According to HSE06, ZrTiSi2O8 [No. 82] (remark: doubtful: it includes the strain energy of another functional's geometry) has an alloy formation enthalpy from the I41/a parent compounds ZrSiO4 and TiSiO4 of 19.51 meV per atom.